Simulation summary

Mg_Zn–V_O complex at the 180° (21-30) domain wall in wurtzite ZnO, an IDB* with a kink every 2½ cells, whose step moves those kinks, charge 0, defect at (0.333, 0.667, 0) and (-0.333, 0.333, 0) of the non-polar parent's cell, one defect per 89 Å² of wall; r²SCAN on r²SCAN+rVV10 geometries (remark: not checked against measurements); binding energy between defect and domain wall, E_b > 0 for attraction 0.170 eV; absolute difference in defect energy between the two domains 0.000 eV